Within DD-PBE0 on HSE06 geometries, Sb on Sn's site next to Zn on Sn's site in rutile SnO2 (P42/mnm) (charge +1, spin 1, about C1 symmetry, nucleus: Sn with 6 O at 2.02 to 2.17 Å, 4.92 Å from the atom with the most spin) (remark: the isotropic part lacks core polarization) is found to have an a_iso(¹¹⁹Sn) of 76.0 MHz and an anisotropic ¹¹⁹Sn hyperfine coupling constant b (A∥ = a + 2b) of 3.13 MHz.